First-principles data

Within transition-state theory on r2SCAN+rVV10, the reaction O-H* + HfCpCl3 → O-Hf(C5H5)Cl2* + HCl (HfCpCl3 = trichloro(cyclopentadienyl)hafnium) on β-Si3N4(0001) with 6.0 OH/nm² and 6.0 NH/nm² (surface cell area 1.50 nm², p = 10 Pa) (remark: this method missed its lab check on sticking probabilities; includes a surface proton's move; the slab has a lower form) is found to have a lg(r_net / s⁻¹) per site, competing pathways excluded, T = 150 °C of -0.5, a lg(r_net / s⁻¹) per site, competing pathways excluded, T = 250 °C of -0.7, a lg(r_net / s⁻¹) per site, competing pathways excluded, T = 350 °C of -0.9 and a lg(r_net / s⁻¹) per site, competing pathways excluded, T = 450 °C of -1.0.

The reaction O-[C3H9Si]* + WCl5 → O-WCl4* + [C3H9Si]Cl at a full inhibitor layer of (dimethylamino)trimethylsilane (bound by SiMe3(NMe2) + H* → SiC3H9* + C2H7N; 2.8 per nm²) on amorphous SiO2 with 4.1 OH/nm² (surface cell area 1.45 nm², p = 10 Pa) was studied in transition-state theory on optB88-vdW//r2SCAN+rVV10 (remark: not checked against measurements; one patch of a glass that a learned potential made; the slab has a lower form; with estimated vibrations), where its lg(r_net / s⁻¹) per site, competing pathways excluded, T = 250 °C equals -12.2, its lg(r_net / s⁻¹) per site, competing pathways excluded, T = 400 °C equals -9.6 and its lg(r_net / s⁻¹) per site, competing pathways excluded, T = 550 °C equals -7.8.

The reaction HfCp(NMe2)3 → C11H22HfN3* + H* (by C-H scission; HfCp(NMe2)3 = (cyclopentadienyl)tris(dimethylamido)hafnium) at a full inhibitor layer of 3-hexyne (bound by hexyne → C6H9* + ½ H2; 3.2 per nm²) on bare Ru(0001) (1.57 nm² cell, gas at 10 Pa) was studied in transition-state theory on rev-vdW-DF2//r2SCAN+rVV10 (remark: not checked against measurements; a product has no bond to the surface, and might desorb; assumes that the H is carried off; with estimated vibrations), where its lg(r_net / s⁻¹) per site, competing pathways excluded, T = 150 °C equals -20.3, its lg(r_net / s⁻¹) per site, competing pathways excluded, T = 250 °C equals -17.8 and its lg(r_net / s⁻¹) per site, competing pathways excluded, T = 350 °C equals -16.0.

Within transition-state theory on r2SCAN+rVV10, the reaction [C2H3O2]* + Hf(NEtMe)4 → NEtMe* + [C2H3O2]Hf(NEtMe)3* (Hf(NEtMe)4 = tetrakis(ethylmethylamido)hafnium) at a full inhibitor layer of acetic acid (bound by AcOH + OH* → C2H3O2* + H2O; 6.7 per nm²), less one molecule per cell, on amorphous HfO2 with 6.7 OH per nm² (1.19 nm² cell, gas at 10 Pa) (remark: not checked against measurements; an unconfirmed saddle; crowded by its periodic images; one patch of a glass that a learned potential made; the product can fall back, so it assumes a further step that takes 1 s; with estimated vibrations) is found to have a lg(r_net / s⁻¹) per site, competing pathways excluded, T = 150 °C of -26.7, a lg(r_net / s⁻¹) per site, competing pathways excluded, T = 250 °C of -25.4 and a lg(r_net / s⁻¹) per site, competing pathways excluded, T = 350 °C of -24.6.

Within transition-state theory on rev-vdW-DF2//r2SCAN+rVV10, the reaction Mo(CO)6 → Mo(CO)6* (between the inhibitors) at a full inhibitor layer of isopropanol (bound by iPrOH → C3H7O* + ½ H2; 4.0 per nm²) on bare W(110) (1.48 nm² cell, gas at 10 Pa) (remark: not checked against measurements; from a constrained structure, not a true saddle; the inhibitors move aside, over an unknown barrier; the top may be a constrained point on the way into the layer; with estimated vibrations) is found to have a lg(r_net / s⁻¹) per site, competing pathways excluded, T = 150 °C of -15.5, a lg(r_net / s⁻¹) per site, competing pathways excluded, T = 250 °C of -13.0 and a lg(r_net / s⁻¹) per site, competing pathways excluded, T = 350 °C of -11.2.

The reaction O-H* + HfCl4 → O-HfCl3* + HCl at a full inhibitor layer of ethanol (bound by EtOH + OH* → C2H5O* + H2O; 5.4 per nm²), less one molecule per cell, on amorphous Al2O3 with 7.2 OH/nm² (surface cell area 1.11 nm², p = 10 Pa) was studied in transition-state theory on ωB97M-V//r2SCAN+rVV10 (remark: not checked against measurements; one patch of a glass that a learned potential made; the slab has a lower form; with estimated vibrations), where its lg(r_net / s⁻¹) per site, competing pathways excluded, T = 150 °C equals 2.2, its lg(r_net / s⁻¹) per site, competing pathways excluded, T = 250 °C equals 3.9 and its lg(r_net / s⁻¹) per site, competing pathways excluded, T = 350 °C equals 4.0.

The reaction C5H13O3Si* + H* → C5H14O3Si at a full inhibitor layer of trimethoxy(propyl)silane (bound by Si(nPr)(OMe)3 + H* → SiC5H13O2* + CH4O; 1.8 per nm²) on TiN(111), with a full layer of O in the places of the next N, and H on one O in three (1.62 nm² cell) was studied in transition-state theory on rev-vdW-DF2//r2SCAN+rVV10 (remark: r2SCAN+rVV10 missed its lab check on layers' densities and losses; with estimated vibrations), where its lg(r_net / s⁻¹) per site, competing pathways excluded, T = 150 °C equals -17.0, its lg(r_net / s⁻¹) per site, competing pathways excluded, T = 250 °C equals -9.9, its lg(r_net / s⁻¹) per site, competing pathways excluded, T = 350 °C equals -5.1 and its lg(r_net / s⁻¹) per site, competing pathways excluded, T = 450 °C equals -1.7.